Simulation summary

Calculations on the (20-3) surface of Sc3TeS (P21/m) with r2SCAN yield a γ_surf of 0.89 J/m2.

Calculations on Ga3BN4 (Cm) with r²SCAN+rVV10 yield a calculated bandgap of 2.77 eV.

Calculations on four-layer hexagonal BaRuO3 with r2SCAN yield a ΔEf of -2.05 eV atom⁻¹.

With HSE06, we obtain for Be2Ge2AsP3 (C2) a magnetic moment of 0.00 μB/atom.